Formula  Space group  System  Method  Surface energy [J/m2]
Ag2Sn2Te3  R-3m, rhombohedral  (01-15)-oriented surface  r²SCAN+rVV10  0.3